Simulation summary

According to PBE0-D3(BJ)//ωB97X-D3(BJ), the gas-phase ion-pair formation e⁻ + SiH2(NsBu2) → SiH(NsBu2)⁺ + H⁻ + e⁻ (remark: not checked against measurements) has a thermochemical onset at 0 K of 8.92 eV.

At the r2SCAN+rVV10//rev-vdW-DF2 level, the surface reaction Ti(NH2)I(ads) → Ti(HI)(NH)(ads) on TiN(100) with N/Ti termination (remark: this method puts whole depositions too far uphill) shows an energy of reaction with all species adsorbed separately of 2.93 eV.

According to HSE06 (relaxed in HSE06), one N atom replacing one O atom in a-InGaZnO4 cooled at a rate of 3 K ps⁻¹ (fourfold-coordinated O site, originally 1.85 Å from Ga, 1.96 Å from Zn, 2.16 and 2.38 Å from two In) (remark: a learned potential made the glass; not checked against measurements, and a related check on crystals missed; the RPA puts such levels lower in energy; one site in one model) has a trap depth E_c − E_t (+/-) of 1.32 eV.

According to r2SCAN+rVV10, a substrate-free ZrO2 film 8 cation layers thick, cut parallel to the (-101) plane of the monoclinic P21/c crystal (H2O coverage of 2 per 35 Å² on each side) (remark: not checked against measurements) has an energy with respect to the bulk monoclinic (P21/c) phase and isolated H2O at 0 K of 61.1 meV per cation.

According to r²SCAN, vacancy-mediated Ge diffusion on the Si sublattice in 4H-SiC (path: the lowest for long-range travel, charge 0) (remark: a rival form or path lies close; the pair may not be bound; the supercell may bias an open shell's anisotropy; not checked against measurements) has a migration energy E_m at ΔV/V_0 = -1.5% (hydrostatic) of 4.905 eV, a migration energy E_m at ΔV/V_0 = +1.5% (hydrostatic) of 4.459 eV, a migration energy at -2% biaxial strain in the (001) plane of 5.311 eV, a migration energy at +2% biaxial strain in the (001) plane of 4.297 eV, a diffusion barrier for the most favourable orientation under uniaxial [100] loading, strain -1% of 4.830 eV and a diffusion barrier for the most favourable orientation under uniaxial [100] loading, strain +1% of 4.593 eV.

According to optB88-vdW//PBE0-D3(BJ), the gas-phase reaction Ta(CH3)3Cl2 → Ta(CH2)(CH3)Cl2 + CH4 (remark: not checked against measurements) has a ΔH_r(T = 298 K) of 54.1 kJ mol⁻¹.

At the GGA-PBEsol level, Mo/Cl/Si(100)-(2×1) (single Mo adatom, one Cl per dimer atom) (remark: the same calculation in r2SCAN+rVV10 missed its lab check on barriers; the adatom is metastable, as it's lower once it enters or rearranges the surface; it may sink or react before it hops; it lies within the top layers, so is no ordinary adatom; assumes that the spin changes freely along the path) shows a minimum activation energy for surface diffusion by hopping of 1.682 eV and an E_a for hopping along the second-fastest diffusion direction of 1.749 eV.

According to transition-state theory on rev-vdW-DF2//r2SCAN+rVV10, the reaction HfCp(NMe2)3 → C11H22HfN3* + H* (by C-H scission; HfCp(NMe2)3 = (cyclopentadienyl)tris(dimethylamido)hafnium) at a full inhibitor layer of pyrrole (bound by pyrrole → C4H4N* + ½ H2; 4.0 per nm²) on bare Cu(111) surface (1.48 nm² surface unit cell, gas-phase pressure of 10 Pa) (remark: not checked against measurements; an unconfirmed saddle; the inhibitors move aside, over an unknown barrier; with estimated vibrations) has an Arrhenius parameter E_a for the rate constant from the adsorbed state at 250 °C of 0.97 eV, a common logarithm of the forward reaction rate coefficient (per second, from the adsorbed state) at 250 °C of 3.4 and a log10 of the reaction probability at 250 °C of -8.8.

According to HSE06 on r2SCAN geometries (VASP), Sb on Ga's site at the antiphase boundary on (110) in GaP [F-43m] (after sliding sideways from the ideal structure, charge 0, relative to its site in the bulk) (remark: not checked against measurements; the reference site may not be converged) has a site energy ΔE with a coordination shell of 3 P and 1 Ga, 0.9 Å from the central plane of the planar defect of -0.831 eV and a relative energy of the site adjacent to 4 phosphorus atoms at a distance of 2.9 Å from the middle of the fault of -0.496 eV.

At the HSE06 on r2SCAN geometries level, an extra Sb atom in porous organosilicate glass (SiCOH) with two methyl groups to three Si (charge -1, Fermi level at mid-gap, mean over cells' lowest sites) (remark: not checked against measurements; the glass is a bond-switching model) shows a solution energy relative to an isolated Sb atom of 1.62 eV.

According to transition-state theory on HSE06-D3(BJ)//r2SCAN+rVV10, the reaction Mo(CO)6 → Mo(CO)5* + CO at a full inhibitor layer of (dimethylamino)dimethyl(octyl)silane (bound by SiMe2(nOct)(NMe2) + H* → SiC10H23* + C2H7N; 2.7 per nm²), less one molecule per cell, on a-Al2O3 with a surface OH coverage of 7.2 per nm² (1.11 nm² surface unit cell, gas-phase pressure of 10 Pa) (remark: not checked against measurements; an unconfirmed saddle; one patch of a glass that a learned potential made; the separated products may be too high; the slab has a lower form; with estimated vibrations) has a log10(net TOF / s⁻¹) at 150 °C, without competing reactions of -16.1, a log10(net TOF / s⁻¹) at 250 °C, without competing reactions of -13.1 and a log10(net TOF / s⁻¹) at 350 °C, without competing reactions of -11.0.

At the HSE06 on r2SCAN geometries level, an In atom (neighbours O at 2.08, 2.09, 2.10, 2.12 and 2.22 Å; nearest metal Ga at 2.88 Å; 2.6 Å from the defect) at an O vacancy (charge +1; the missing O was bonded to 3 In and 1 Ga; nearest metals Ga at 1.8 Å, In at 2.3 Å, In at 2.6 Å, In at 2.7 Å and Ga at 3.6 Å) in amorphous indium gallium oxide with an atomic In:Ga ratio of 1:1 (remark: a learned potential made the glass; this form is never the stable one in HSE06) shows a s-like net spin within the atom's PAW radius of 0.002 electrons, a p-projected spin density integrated over the atomic PAW sphere of 0.001 electrons and a d component of the site-projected spin magnetisation (PAW sphere) of 0.001 electrons.

At the HSE06 ΔSCF on r2SCAN+rVV10 geometries level, an O atom (in C8H21HfN2O2; bonded to C and Hf) of the adsorbed product of the step O-Hf(NEtMe)3* + glycol → O-Hf(NEtMe)2(OCH2CH2OH)* + HNEtMe (earlier: Hf(NEtMe)4 binds at O-H and loses NEtMe as HNEtMe) on α-cristobalite SiO2(101) with 4.9 Q³ silanols/nm² (surface concentration Γ = 0.61 nm⁻²) (remark: not checked against measurements; the product may have lower forms) shows a core-level O 1s binding-energy shift (relative to O bonded to H and C in gaseous glycol, the mean over its unlike such atoms) of -1.98 eV.

According to rev-vdW-DF2, Si-terminated NiSi2(111) slab with adsorbed cyclo[C(CCH2)CCHCHCH] has a d_min(C–Si), adsorbate C to surface Si of 1.90 Å, a d_min(C–Ni), adsorbate C to surface Ni of 2.13 Å and a longest carbon-carbon bond length in the adsorbate of 1.50 Å.

According to r²SCAN, the point defect Zn_{i} in MgO (magnesium oxide) (remark: the spin is unsure; a lower state may be missing) has a no. of unpaired electrons for defect charge +2 of 0.0, a no. of unpaired electrons for defect charge +1 of 1, a no. of unpaired electrons for defect charge 0 of 0.0 and a Zn local moment for q = +1 (PAW sphere) of 0.29 Bohr magnetons.

At the harmonic transition-state theory on r2SCAN+rVV10//rev-vdW-DF2 level, the dissociation step *W(CH3)2(CH) → *W(CH3)2 + *CH on the (110) facet of W (remark: the same calculation in rev-vdW-DF2 missed its lab check on barriers; the saddle has no imaginary mode on a rigid slab; the barrier may be too low, as DFT didn't follow the whole path) shows a log10 k_fwd (s⁻¹) at 200 °C of 7.8, a log10 k_fwd (s⁻¹) at 300 °C of 8.6, a log10 k_fwd (s⁻¹) at 400 °C of 9.1 and a 300 °C reverse rate constant per site at unit coverages, log10(k/s⁻¹) of 4.2.